| Crystal | Case | Theory | Shortest bond length Ru-H [Å] | Longest bond length Ru-H [Å] | Shortest bond length Ru-Ru [Å] | Longest bond length Ru-Ru [Å] | Bond length Ru-N (to the adsorbate) [Å] |
|---|---|---|---|---|---|---|---|
| Ru(0001) fully covered with fcc-site H | surface Ru atom (bonded to 3 H and 9 Ru, and to N of the adsorbate; 0.1 Å above the adsorbate-free surface's top heavy atom) beside intact adsorbed BuNH2, surface coverage 0.99 nm⁻² | r²SCAN+rVV10 | 1.88 | 1.99 | 2.70 | 2.73 | 2.41 |